DFT results

compound  space group  case  theory  remark  result
CdBeTe2  I-42d  temperature: 300  DFT (PBEsol)  -  lattice thermal conductivity κl parallel to c at T = 300 K from Boltzmann transport calculations with the PBEsol functional 6.06 W/(m·K)
CRuV2  No. 194  -  DFT (r2SCAN)  -  magnetic moment per atom 0.00 μB/atom
Fe6GaTi5O18  P1  -  r2SCAN+U  -  ΔHf -2.47 eV per atom
Cd3MnTe4  No. 25  -  DFT (r2SCAN)  -  cutoff MFP giving half of the total lattice thermal conductivity at 300 K by the BTE with the r2SCAN meta-GGA 204.1 nm; four-phonon scattering rate of heat-carrying phonons normalized to their total rate at 300 K (Boltzmann equation, r2SCAN functional) 28.2 %; κL(isotopically pure)/κL(natural) − 1 (r2SCAN, 300 K) 1.05 %
CsPb12  No. 148  -  DFT (r2SCAN)  -  magnetic moment per atom 0.00 μB/atom
MgNb2O8Zr  No. 3  temperature: 300  DFT (r2SCAN)  -  κL,c(300 K) from DFT (r2SCAN) + phonon BTE 5.79 W/(m·K)
GaSc4Zn3  No. 166  (01-12) surface plane  DFT (r2SCAN)  -  workfunction 3.54 eV
Ca4CdS5  R3m  -  DFT (r2SCAN)  -  density 2.41 g/cc; E_hull (compound itself excluded from the hull) 272 meV atom⁻¹; atomization energy per atom 4.28 eV per atom
rock-salt lanthanum monoxide  No. 225  -  DFT (r2SCAN)  -  line resistivity at 8 nm linewidth and 300 K (square cross-section, r2SCAN with any spin-orbit coupling correction) 41.0 μΩ·cm; r2SCAN Drude scattering time τ of electrons at 300 K, including any SOC correction 3.4 fs; phonon-limited resistivity at 77 K from the Ziman formula (r2SCAN, including any spin-orbit correction) 5.30 μΩ·cm; plasma frequency (r2SCAN, with any SOC correction) 6.67 eV; r2SCAN phonon-limited temperature coefficient of resistivity α at 300 K with any correction for spin-orbit coupling 0.365 % per K; resistivity anisotropy ρ_max/ρ_min 1.00
Mg3Mn2O7  No. 36  -  r2SCAN+U  without scattering by spins  lattice thermal conductivity along the a axis at 300 K from the Boltzmann transport equation with r2SCAN+U 6.09 W/(m·K); r2SCAN+U phonon thermal conductivity in the b direction at 300 K from the Boltzmann transport equation 5.97 W/(m·K); r²SCAN+U Boltzmann transport lattice thermal conductivity κ_lat along [001] at 300 K 6.96 W/(m·K); lattice thermal conductivity along the most conductive direction at 300 K (BTE, r2SCAN+U) 6.96 W/(m·K); orientation-averaged κph at 300 K with all elements monoisotopic (Boltzmann transport, r2SCAN with a Hubbard U correction) 6.37 W/(m·K)
perovskite gadolinium chromite  -  -  hybrid DFT (HSE06)  with a line 92% as strong at 453 cm⁻¹  wavenumber of the most intense infrared band calculated with HSE06 399 cm^-1
orthorhombic holmium nickelate  -  -  r2SCAN, for the best-conducting or the mean polarisation  above a zero of ε1 at 0.89 eV that is too damped to count  lowest plasmon energy (best-conducting or mean polarization) 12.92 eV
LaO9V3  No. 11  -  HSE06+D3  -  magnetic moment per atom 0.00 μB/atom
Pt2Se3Tl  No. 164  -  Boltzmann equation in r2SCAN  -  relative coherence contribution to the lattice thermal conductivity at 300 K (r2SCAN) 4.44 %; lattice thermal conductivity anisotropy ratio κ_max/κ_min at 300 K (BTE, r2SCAN) 9.54; minimum principal component of κph(300 K) from the BTE at the r²SCAN level 0.41 W/(m·K); r2SCAN average phonon linewidth-to-frequency ratio at 300 K 1.3 %; Tr(κL)/3 at 300 K from DFT (r2SCAN) and the Boltzmann transport equation 2.76 W/(m·K)
Sc2NiGa8  P4/mmm  (113) surface, no spin  DFT (r2SCAN)  -  workfunction 4.40 eV
Al2Ca3N4  No. 15  -  hybrid DFT (HSE06)  -  magnetic moment per atom 0.00 μB/atom
Au2La2Pd15  No. 166  -  DFT (r2SCAN)  -  cell volume per atom 17.4 Å^3/atom
LaNiSi2  No. 63  -  DFT (r2SCAN)  -  spin polarization of the current (negative for minority spin) 0.00 %; minimum plasma frequency over all directions 3.29 eV; highest Drude plasma frequency along any direction 4.91 eV; ρλ product 15.5 10⁻¹⁶ Ω m²; ρλ along the best axis 11.9 10⁻¹⁶ Ω m²; resistivity scaling figure of merit ρ0 × λ (worst axis) 24.4 10⁻¹⁶ Ω m²
YPdAl  Pnma  (101) surface  DFT (r2SCAN)  -  E_surf 1.23 J/m²
CaMg4Zn  No. 51  (211) surface plane  DFT (r2SCAN)  -  workfunction 3.65 eV
AlCdSbSe  No. 160  -  hybrid DFT (HSE06)  -  ΔHf -0.53 eV per atom
Pt2S3 (platinum sesquisulfide)  No. 166  -  r2SCAN+rVV10  -  ΔHf -0.40 eV per atom
GdRbS4  No. 125  -  r2SCAN+rVV10  -  K0 47 GPa
LiNb3O8 (lithium triniobate)  No. 14  -  Boltzmann equation in r2SCAN  -  off-diagonal fraction κOD/κL at 300 K (BTE, r2SCAN) 25.37 %; lattice thermal conductivity anisotropy ratio κ_max/κ_min at 300 K (BTE, r2SCAN) 1.59; minimum principal component of κph(300 K) from the BTE at the r²SCAN level 2.15 W/(m·K); mean relative phonon linewidth at 300 K (BTE, r2SCAN) 3.48 %; mean phonon thermal conductivity at 300 K calculated with the r2SCAN functional 2.7 W/(m·K)
Rh3Te8  R-3  -  r2SCAN+rVV10  -  ΔHf -0.41 eV per atom
GeS4Si  No. 82  -  r2SCAN's bands fitted to HSE06's (with spin-orbit coupling)  -  bandgap of the input band structure (HSE06 with SOC) 3.47 eV
Cs2Cr3Te6  C2/m  -  DFT (r2SCAN)  the magnetic order is undecided  magnetic moment per atom 0.77 μB/atom
CuGeLa3Se7  No. 173  -  perturbation theory (r2SCAN)  -  optical dielectric constant (AMSET input) 8.0
Cu3O5Ra2  No. 65  -  r2SCAN+U  -  highest Γ-point phonon frequency without LO–TO splitting 577 cm^-1; fraction of the total IR intensity in the strongest line 24 %; band strength A of the most intense infrared absorption 1461 km/mol per formula unit; total integrated infrared absorption intensity per unit volume 37.99 km/mol per Å³
B4Ir5La2  No. 69  -  r2SCAN, with independent particles  -  193 nm k value of the film 2.03; film RI at 193 nm 2.16; thickness for OD 3 at 193 nm 52 nm
In3Na2Zn  No. 166  -  DFT (r2SCAN)  -  shear modulus G 17 GPa; E 44 GPa
Co4Fe  No. 87  (310) surface plane  DFT (r2SCAN)  -  workfunction 4.82 eV